Simulation summary

[r2SCAN meta-GGA] tetragonal V5MoCr4 [P4/mmm, #123]: states at the Fermi level per eV per atom of its element (V 3d) = 0.87, states at the Fermi level per eV per atom of its element (Mo 4d) = 0.51, states at the Fermi level per eV per atom of its element (Cr 3d) = 0.63
[r2SCAN meta-GGA] YMgPd2As2 [P63/mmc]: resistivity times mean free path along worst axis = 33.8 ×10⁻¹⁶ Ω m²
[r2SCAN meta-GGA] Au4InGa2 [R-3m]: permittivity at 633 nm (ε1) = -23, permittivity at 633 nm (ε2) = 16
[r2SCAN+rVV10] monoclinic C3H6N4O [P2_1/c, #14]: electrons per atom (filled shells, C 2p) = 2.8, band centre from the valence band top (filled shells, C 2p) = -4.95 eV, electrons per atom (filled shells, H 1s) = 0.7, band centre from the valence band top (filled shells, H 1s) = -5.27 eV, electrons per atom (filled shells, O 2p) = 4.8, band centre from the valence band top (filled shells, O 2p) = -2.75 eV
[r2SCAN meta-GGA] orthorhombic RbCoPu2S4 [Cmcm, #63]: volume = 24.4 Å³/atom
[r2SCAN meta-GGA] HfZr3P4 [Pm-3m]: theoretical band gap with spin-orbit coupling = 0.00 eV
[r2SCAN meta-GGA] tetragonal CrRhPt2 [I4/mmm, #139]: reflectance (450 nm) = 62 %, reflectance (550 nm) = 65 %, reflectance (633 nm) = 69 %, reflectance (650 nm) = 70 %
[r2SCAN meta-GGA] Y4IrZn3 [P4/mmm]: permittivity at 633 nm (ε1) = -3.3, permittivity at 633 nm (ε2) = 15
[r2SCAN+rVV10 shifted to the HSE06 gap] monoclinic Ba3Bi2S7 [C2/m, #12]: refractive index at 589 nm (along b) = 2.67, refractive index at 589 nm (nearly perpendicular to the bc plane) = 2.68, refractive index at 589 nm (at 9° from c) = 2.70
[r2SCAN meta-GGA] tetragonal Ca4AuZn2 [I4/mmm, #139]: formation energy = -0.33 eV/atom
[r2SCAN meta-GGA] monoclinic Ba5Si [C2/m, #12]: log moment slope with log volume = 0.44, hydrostatic bulk modulus = 9.6 GPa
[r2SCAN meta-GGA] rhombohedral Ca7In10 [R-3m, #166]: mean Bader charge (Ca) = 1.31 e, mean Bader charge (In) = -0.92 e